r2SCAN+rVV10 predicts that the reaction GaCH3(g) + H* → GaH(CH3)* (insertion in a surface bond) at a surface Si atom on H:Si(001)-2×1 (2.36 nm² cell) has a length of the new Ga-Si bond in the product of 2.39 Å and a length of the new Ga-H bond in the product of 1.56 Å.